Calculated properties

We ran HSE06 on a Si-on-Hf antisite in zircon-type HfSiO₄ (total magnetic moment 0 μB for q = 0 and 1 μB for q = -1) (remark: such energies were too low in their lab check) and found that its vertical transition energy for radiative electron capture, initial charge state 0 is 0.13 eV, its vertical optical ionization energy, electron to the conduction band, initial charge state -1 is 4.30 eV, its E_em for hole capture at q = -1 (vertical, if radiative) is 2.94 eV and its Franck-Condon photoionization energy for hole release from charge 0 is 7.11 eV. When a Zn monovacancy neighboring a N atom occupying an O lattice site in InGaZnO₄ [No. 10] (ordered-cation cell, O site, neighbours 2 Ga + 2 Zn, d_avg = 1.99 Å, M = 1 μB (q = +2), M = 2 μB (q = +1), metastable at q = +2) is calculated with DD-r²SCAN (remark: the same atoms are lower as another defect; such values missed their lab check), the vertical transition energy for radiative electron capture, initial charge state +2 is 0.46 eV, the vertical optical ionization energy, electron to the conduction band, initial charge state +1 is 4.05 eV and the Franck-Condon photoionization energy for hole release from charge +2 is 3.62 eV. We ran r2SCAN on a Rh atom occupying a Ge lattice site in tetragonal GeO₂ (total magnetic moment 2 μB for q = +1 and 1 μB for q = 0) (remark: such energies were too low in their lab check) and found that its vertical transition energy for radiative electron capture, initial charge state +1 is 1.64 eV and its Franck-Condon photoionization energy for hole release from charge +1 is 0.86 eV. When an As atom occupying an O lattice site in wurtzite ZnO (total magnetic moment 2 μB for q = +1 and 1 μB for q = 0) is calculated with HSE06 (remark: such energies were too low in their lab check), the vertical transition energy for radiative electron capture, initial charge state +1 is 0.53 eV, the vertical optical ionization energy, electron to the conduction band, initial charge state 0 is 1.84 eV, the E_em for hole capture at q = 0 (vertical, if radiative) is 0.71 eV and the Franck-Condon photoionization energy for hole release from charge +1 is 2.02 eV. We ran r2SCAN on a Mn atom occupying a Zr lattice site in monoclinic ZrO₂ [No. 14] (total magnetic moment 3 μB for q = 0 and 4 μB for q = -1) (remark: such energies were too low in their lab check) and found that its vertical transition energy for radiative electron capture, initial charge state 0 is 1.15 eV and its vertical optical ionization energy, electron to the conduction band, initial charge state -1 is 3.50 eV. We ran DD-r²SCAN on a Mn atom occupying a Ti lattice site in anatase (TiO₂) (total magnetic moment 2 μB for q = +1 and 3 μB for q = 0) (remark: the same atoms are lower as another defect; the spin is unsure; may be a broken-symmetry spin state; such values missed their lab check) and found that its vertical transition energy for radiative electron capture, initial charge state +1 is 1.69 eV. We ran HISS on a N monovacancy neighboring a Ca atom occupying an Al lattice site in wurtzite AlN [No. 186] (total magnetic moment 0 μB for q = 0 and 1 μB for q = -1) (remark: such values missed their lab check) and found that its vertical transition energy for radiative electron capture, initial charge state 0 is 0.57 eV, its vertical optical ionization energy, electron to the conduction band, initial charge state -1 is 2.31 eV, its E_em for hole capture at q = -1 (vertical, if radiative) is 4.31 eV and its Franck-Condon photoionization energy for hole release from charge 0 is 6.05 eV. When a Nb atom occupying a Mg lattice site in rock salt MgO (total magnetic moment 0 μB for q = +3 and 1 μB for q = +2) is calculated with DD-r²SCAN (remark: such values missed their lab check), the vertical transition energy for radiative electron capture, initial charge state +3 is 3.74 eV, the vertical optical ionization energy, electron to the conduction band, initial charge state +2 is 6.44 eV, the E_em for hole capture at q = +2 (vertical, if radiative) is 2.18 eV and the Franck-Condon photoionization energy for hole release from charge +3 is 4.88 eV. We ran DD-r²SCAN on an In-on-P antisite in ZB InP (total magnetic moment 2 μB for q = 0 and 1 μB for q = -1) (remark: such values missed their lab check) and found that its vertical transition energy for radiative electron capture, initial charge state 0 is 0.20 eV, its vertical optical ionization energy, electron to the conduction band, initial charge state -1 is 0.69 eV, its E_em for hole capture at q = -1 (vertical, if radiative) is 0.79 eV and its Franck-Condon photoionization energy for hole release from charge 0 is 1.28 eV. When a H interstitial defect neighboring a N monovacancy in beta-Si₃N₄ [No. 176] (N sublattice position coordinated by 3 Si atoms, mean separation 1.73 Å, total spin magnetization 0 μB (charge state +2), 1 μB (charge state +1)) is calculated with HISS (remark: one charge is never the lowest (negative U); such values missed their lab check), the vertical transition energy for radiative electron capture, initial charge state +2 is 2.06 eV, the vertical optical ionization energy, electron to the conduction band, initial charge state +1 is 5.45 eV, the E_em for hole capture at q = +1 (vertical, if radiative) is 1.18 eV and the Franck-Condon photoionization energy for hole release from charge +2 is 4.57 eV. When a Na atom occupying an Al lattice site in corundum (Al₂O₃) (total magnetic moment 2 μB for q = 0 and 1 μB for q = -1) is calculated with HSE06 (remark: such energies were too low in their lab check), the vertical transition energy for radiative electron capture, initial charge state 0 is 5.57 eV, the vertical optical ionization energy, electron to the conduction band, initial charge state -1 is 7.99 eV, the E_em for hole capture at q = -1 (vertical, if radiative) is 0.13 eV and the Franck-Condon photoionization energy for hole release from charge 0 is 2.55 eV. We ran HISS on a native Si interstitial neighboring Sb at a substitutional site in diamond cubic Si [No. 227] (total magnetization (μB): 0 for q = +3, 1 for q = +2, metastable minimum for q = +2) (remark: the pair isn't bound at some charges; such values missed their lab check) and found that its vertical transition energy for radiative electron capture, initial charge state +3 is 0.75 eV, its vertical optical ionization energy, electron to the conduction band, initial charge state +2 is 1.38 eV and its Franck-Condon photoionization energy for hole release from charge +3 is 0.67 eV. We ran HSE06 on an Y atom occupying an In lattice site in c-In₂O₃ (In sublattice position coordinated by 6 O atoms, mean separation 2.19 Å, total spin magnetization 1 μB (charge state +1), 0 μB (charge state 0)) (remark: such energies were too low in their lab check) and found that its vertical transition energy for radiative electron capture, initial charge state +1 is 1.11 eV. We ran r2SCAN on a C interstitial defect in cubic GaAs (total magnetization (μB): 1 for q = +1, 2 for q = 0, metastable minimum for q = +1) (remark: the spin is unsure; such energies were too low in their lab check) and found that its vertical transition energy for radiative electron capture, initial charge state +1 is 0.78 eV and its Franck-Condon photoionization energy for hole release from charge +1 is 0.18 eV. When a Ga monovacancy in 3C-GaP (total magnetic moment 1 μB for q = -2 and 0 μB for q = -3) is calculated with HSE06 (remark: such energies were too low in their lab check), the vertical transition energy for radiative electron capture, initial charge state -2 is 0.84 eV, the vertical optical ionization energy, electron to the conduction band, initial charge state -3 is 1.35 eV, the E_em for hole capture at q = -3 (vertical, if radiative) is 0.91 eV and the Franck-Condon photoionization energy for hole release from charge -2 is 1.41 eV. When an O monovacancy neighboring an Al atom occupying a Ga lattice site in β-Ga₂O₃ (CN(Ga site) = 6 O at 2.00 Å on average, CN(O site) = 4 Ga at 2.01 Å on average, total moment 0 μ_B in the +2 charge state and 1 μ_B in the +1 charge state, using the metastable structure of the +1 charge state) is calculated with HSE06 (remark: one charge is never the lowest (negative U); it has rearranged away from the named sites; the pair isn't bound at some charges; the host also self-traps holes; such energies were too low in their lab check), the E_em for hole capture at q = +1 (vertical, if radiative) is 2.87 eV. When a Ti atom occupying an Al lattice site in zinc blende AlAs (total magnetic moment 1 μB for q = 0 and 2 μB for q = -1) is calculated with HISS (remark: such values missed their lab check), the vertical transition energy for radiative electron capture, initial charge state 0 is 0.49 eV, the vertical optical ionization energy, electron to the conduction band, initial charge state -1 is 0.82 eV, the E_em for hole capture at q = -1 (vertical, if radiative) is 1.56 eV and the Franck-Condon photoionization energy for hole release from charge 0 is 1.89 eV. When an O monovacancy neighboring an O monovacancy in monoclinic HfO₂ (O sites with 3 Hf ligands, mean bond length 2.08 Å, and 3 Hf ligands, mean bond length 2.08 Å, net spin moment 1 μB when the charge is +3 and 0 μB when it is +2) is calculated with HISS (remark: the pair isn't bound at some charges; such values missed their lab check), the vertical transition energy for radiative electron capture, initial charge state +3 is 1.56 eV and the vertical optical ionization energy, electron to the conduction band, initial charge state +2 is 3.62 eV. We ran HSE06 on a C atom occupying a La lattice site in hexagonal La₂O₃ [No. 164] (total magnetization (μB): 0 for q = -1, 1 for q = -2, metastable minimum for q = -1) (remark: it has rearranged away from the named sites; one charge is never the lowest (negative U); the same atoms are lower as another defect; the host also self-traps holes; such energies were too low in their lab check) and found that its E_em for hole capture at q = -2 (vertical, if radiative) is 3.04 eV. We ran DD-r²SCAN on a N interstitial defect in ordered Hf₀.₅Zr₀.₅O₂ [No. 7] (total magnetization (μB): 1 for q = +4, 0 for q = +3, metastable minimum for q = +4) (remark: one charge is never the lowest (negative U); such values missed their lab check) and found that its vertical transition energy for radiative electron capture, initial charge state +4 is 4.42 eV. We ran DD-r²SCAN on a Cu atom occupying a Si lattice site in zinc blende SiC (total magnetic moment 2 μB for q = +1 and 3 μB for q = 0) (remark: the spin is unsure; such values missed their lab check) and found that its vertical transition energy for radiative electron capture, initial charge state +1 is 2.12 eV, its vertical optical ionization energy, electron to the conduction band, initial charge state 0 is 2.52 eV, its E_em for hole capture at q = 0 (vertical, if radiative) is 0.09 eV and its Franck-Condon photoionization energy for hole release from charge +1 is 0.48 eV. We ran HISS on a Na atom occupying a Ca lattice site in CaF₂ [No. 225] (total magnetic moment 2 μB for q = +1 and 1 μB for q = 0) (remark: such values missed their lab check) and found that its vertical transition energy for radiative electron capture, initial charge state +1 is 5.86 eV and its Franck-Condon photoionization energy for hole release from charge +1 is 4.74 eV. When a H interstitial defect neighboring a Si monovacancy in zinc blende Si₀.₅Ge₀.₅ (chemically ordered alloy, total spin moment of 1 μ_B in the 0 charge state and 2 μ_B in the -1 charge state) is calculated with DD-r²SCAN (remark: the spin is unsure; such values missed their lab check), the vertical transition energy for radiative electron capture, initial charge state 0 is 0.56 eV, the vertical optical ionization energy, electron to the conduction band, initial charge state -1 is 0.81 eV, the E_em for hole capture at q = -1 (vertical, if radiative) is 0.29 eV and the Franck-Condon photoionization energy for hole release from charge 0 is 0.54 eV. We ran HISS on a Ge atom occupying a Si lattice site neighboring a B atom occupying a Si lattice site in alpha-quartz SiO₂ (total magnetization (μB): 1 for q = -2, 0 for q = -3, metastable minimum for q = -2) (remark: it has rearranged away from the named sites; one charge is never the lowest (negative U); the pair isn't bound at some charges; an unsure charge correction; such values missed their lab check) and found that its vertical transition energy for radiative electron capture, initial charge state -2 is 1.33 eV, its vertical optical ionization energy, electron to the conduction band, initial charge state -3 is 4.41 eV, its E_em for hole capture at q = -3 (vertical, if radiative) is 4.57 eV and its Franck-Condon photoionization energy for hole release from charge -2 is 7.64 eV. We ran r2SCAN on a Zn atom occupying a Ga lattice site neighboring a Be atom occupying a Ga lattice site in wurtzite GaN (total magnetic moment 1 μB for q = -1 and 0 μB for q = -2) (remark: the pair isn't bound at some charges; such energies were too low in their lab check) and found that its vertical transition energy for radiative electron capture, initial charge state -1 is 1.36 eV and its Franck-Condon photoionization energy for hole release from charge -1 is 1.01 eV. We ran DD-r²SCAN on a Sb atom occupying an Y lattice site in cubic Y₂O₃ [No. 206] (Y sublattice position coordinated by 6 O atoms, mean separation 2.28 Å, total spin magnetization 0 μB (charge state +2), 1 μB (charge state +1)) (remark: one charge is never the lowest (negative U); such values missed their lab check) and found that its vertical transition energy for radiative electron capture, initial charge state +2 is 0.95 eV and its vertical optical ionization energy, electron to the conduction band, initial charge state +1 is 4.29 eV. When a Bi atom occupying a B lattice site in cubic BAs (total magnetic moment 0 μB for q = +2 and 1 μB for q = +1) is calculated with r2SCAN (remark: such energies were too low in their lab check), the vertical transition energy for radiative electron capture, initial charge state +2 is 1.04 eV, the vertical optical ionization energy, electron to the conduction band, initial charge state +1 is 1.19 eV, the E_em for hole capture at q = +1 (vertical, if radiative) is 0.18 eV and the Franck-Condon photoionization energy for hole release from charge +2 is 0.34 eV. We ran r2SCAN on a Zr monovacancy in zircon-type ZrSiO₄ (total magnetization (μB): 0 for q = 0, 1 for q = -1, metastable minimum for q = -1) (remark: the spin is unsure; a lower electronic state was found; one charge is never the lowest (negative U); such energies were too low in their lab check) and found that its vertical transition energy for radiative electron capture, initial charge state 0 is 0.51 eV and its Franck-Condon photoionization energy for hole release from charge 0 is 4.72 eV. When Zr at a substitutional site in diamond (C) (total magnetic moment 1 μB for q = +1 and 0 μB for q = 0) is calculated with DD-r²SCAN (remark: such values missed their lab check), the vertical transition energy for radiative electron capture, initial charge state +1 is 4.70 eV, the vertical optical ionization energy, electron to the conduction band, initial charge state 0 is 5.23 eV, the E_em for hole capture at q = 0 (vertical, if radiative) is 0.36 eV and the Franck-Condon photoionization energy for hole release from charge +1 is 0.88 eV. When a Ge atom occupying a Zn lattice site in zinc blende ZnSe [No. 216] (total magnetic moment 0 μB for q = +2 and 1 μB for q = +1) is calculated with r2SCAN (remark: such energies were too low in their lab check), the vertical transition energy for radiative electron capture, initial charge state +2 is 0.67 eV, the vertical optical ionization energy, electron to the conduction band, initial charge state +1 is 1.70 eV, the E_em for hole capture at q = +1 (vertical, if radiative) is 0.17 eV and the Franck-Condon photoionization energy for hole release from charge +2 is 1.21 eV. When Re on Mo's site in 2H-MoS2 [P63/mmc] (net spin 0 μB at charge +1 and 1 μB at charge 0) is calculated with HISS (remark: such values missed their lab check), the vertical transition energy for radiative electron capture, initial charge state +1 is 0.23 eV, the vertical optical ionization energy, electron to the conduction band, initial charge state 0 is 0.69 eV, the E_em for hole capture at q = 0 (vertical, if radiative) is 0.63 eV and the Franck-Condon photoionization energy for hole release from charge +1 is 1.09 eV.